* HfO<sub>2</sub> on In<sub>2</sub>O<sub>3</sub> (both amorphous), In atom (bonded to 7 O at 2.20 to 2.40 Å; 4.6 Å into the amorphous In2O3 from the interface) in a stack: r²SCAN ΔSCF on HSE06 geometries (remark: atoms' shifts narrowly missed their lab check; one small model of the interface) core-level In 3d binding-energy shift (relative to the mean line inside the amorphous In2O3) 0.01 eV
* bulk ZrF4 (space group C2/c), etch reaction ZrF4(s) + 2 HCOOH(g) → ZrF2(HCOO)2(g) + 2 HF(g): HSE06-D3(BJ)//r²SCAN+rVV10 (remark: only r2SCAN+rVV10 has a lab check's verdict) overall reaction energy per atom removed 2.72 eV